## Ni6RuZn(112) surface (P4/mmm, #123)
r²SCAN results
surface energy: 2.1 J m-2

## GdBi30CrSe40S8 (P1, #1)
r²SCAN+rVV10 results
E_f: -0.4 eV/atom